First-principles data

Li₂MnCl₄ (lithium manganese chloride) (I-42m, no. 121), ↑↑↓ spin order
functional: revM06
maximum atom-resolved spin moment: 4.556 μB
energy difference ΔE with respect to the FM-initialised solution: 0.069 meV per Mn atom